Computed values

Q: What does r2SCAN+rVV10 give for a barium-for-rubidium substitution (Ba_Rb) in RbBS3 (space group P2_1/c) (1 in 8) (remark: doubtful: it includes the strain energy of another functional's geometry)?
A: The ΔE_sub is -0.94 eV.

Q: What does WC give for MnCrWNb (space group F-43m)?
A: The average DOS within approximately ±0.4 eV of the Fermi level is 0.613 states/eV per atom.

Q: What does r2SCAN give for a phosphorus-for-oxygen substitution (P_O) (site 2 of 3) in Sn2BaO3 (space group Pca2_1) (1 in 12)?
A: The ΔE_sub is 4.22 eV.

Task: estimate the HSE06 result for the (11-20) surface of Ag2Cu7 (space group R-3) (6.8 Å film).
Answer: calculated Eg 0.00 eV

Q: What does rev-vdW-DF2 give for ordered W0.5Mo0.5S0.5Se1.5 (space group P2_1/m)?
A: The average volume per atom is 20.0 Å³/atom.

Task: estimate the PBEsol+DMFT result for BaCoSi2 (space group Pmmn).
Answer: max. long-lived d moment (PM state) 0.092 Bohr magnetons, largest instantaneous d-shell magnetic moment 1.329 Bohr magnetons and quasiparticle mass renormalization 1.163

Task: estimate the r2SCAN result for a neutral hafnium vacancy defect (v_Hf) in SnZrHfN (space group P-6m2) (32-atom cell, from the pure elements) (remark: doubtful).
Answer: energy of formation 1.56 eV

Task: estimate the r2SCAN result for NiBa2SbO6 (space group Fm-3m).
Answer: cell parameter a 8.024 angstrom, D_calc 7.087 g/cm3, average nearest-neighbor distance 2.166 angstrom and average distance d_avg from Ba to the 12 nearest atoms 2.837 angstrom

Q: What does HSE06 give for the (11-20) surface of BaSrPt2Ga2 (space group P-3m1) (6.5 Å film) (remark: doubtful: it includes the strain energy of another functional's geometry)?
A: The specific surface energy is 0.81 J m⁻².

Q: What does rev-vdW-DF2 give for Ir3Mg2Sb (space group P-3m1) (remark: doubtful: the average over energy may be far from the value at the Fermi level itself, and can even change the other way)?
A: The average DOS within approximately ±0.2 eV of the Fermi level is 0.490 states/eV per atom.

Q: What does HSE06 give for the PtYbSb(110) surface (space group F-43m) (11.5 Å film)?
A: The calculated Eg is 0.00 eV.

Task: estimate the r2SCAN result for FeMnBaP2 (space group I-4m2).
Answer: average DOS within approximately ±0.2 eV of the Fermi level 0.607 states/eV per atom, spin polarization near the Fermi level 11.92 % and maximum spin magnetic moment on a single atom 3.222 Bohr magnetons

Task: estimate the DD-r2SCANH result for a neutral cadmium vacancy defect (v_Cd) (site 2 of 3) in Ga2Cd3GeO8 (space group Cm) (28-atom cell).
Answer: calculated occupied-unoccupied gap 1.473 eV, net spin magnetic moment per cell 2 Bohr magnetons and maximum spin magnetic moment on a single atom 0.875 Bohr magnetons

Q: What does r2SCAN+rVV10+SOC give for a cadmium-for-indium substitution (Cd_In) (site 3 of 3) in AlIn4Mg3Ba2 (space group P-4m2) (1 in 16) (remark: doubtful: it includes the strain energy of another functional's geometry)?
A: The ΔE_sub is 0.49 eV.

Task: estimate the RS-DDH result for MnK2Cl6 (space group Fm-3m).
Answer: calculated widest gap in the density of states around EF 2.700 eV, calculated occupied-unoccupied gap 2.700 eV and maximum spin magnetic moment on a single atom 3.291 Bohr magnetons

Task: estimate the PET-OMAD-S (machine-learned potential) result for Ga2InP2As (space group Imm2).
Answer: Hill shear modulus 34.55 GPa, VRH Young's modulus 88.83 GPa, ν (Hill average) 0.285, longitudinal sound velocity vl (polycrystalline) 4.906 km/s, polycrystalline transverse sound velocity 2.688 km/s and Debye characteristic temperature from elastic data 315.4 K